First-principles data

Q: What does SevenNet-l3i5 (machine-learned potential) give for YVSi2 (Pmc21)?
A: The volume is 17.9 Å³/atom.

Q: What does PET-OMat-S+D3(BJ) (machine-learned potential) give for InGaSSe (R3m)?
A: The volume is 25.1 Å³/atom.